compound, case, functional, remark, result
excess carbon atom in a-TaC, "mean across simulation boxes, uncorrected for zero-point motion", PBEsol on rescaled r2SCAN geometries, "not checked against measurements; a cell of the glass isn't fully settled; the settled glass's own saddles weren't calculated, which makes the barrier unsure; the chain of hops may not join up in DFT; exchange with the host's own atoms wasn't searched, and may be easier; for H in metallic glasses such barriers are mostly above the measured ones; a learned potential made the glass", "activation energy of permeation (per atom, from diamond) 2.75 eV"
excess boron atom in a-Ti35Al15N50, "mean across simulation boxes, uncorrected for zero-point motion", PBEsol on rescaled r2SCAN geometries, "not checked against measurements; the glass itself settled at a saddle, which makes this unsure; a cell of the glass isn't fully settled; the settled glass's own saddles weren't calculated, which makes the barrier unsure; for H in metallic glasses such barriers are mostly above the measured ones; a learned potential made the glass", "activation energy of permeation (per atom, from α-rhombohedral B) 2.34 eV"
an extra B atom in amorphous Ru50Ta50, "in one cell, at the highest saddle of the easiest endless path, with nearby atoms Ru 2.05, Ru 2.07, Ta 2.21, Ta 2.22, Ru 2.50, Ta 2.51, Ta 2.70 Å away, without zero-point energy", RPBE on rescaled r2SCAN geometries, not checked against measurements; one hop may have a higher saddle; an unconverged hop may be higher; a learned potential made the glass, "activation energy of permeation (per atom, from α-rhombohedral B) 0.67 eV; activation energy of diffusion 1.83 eV"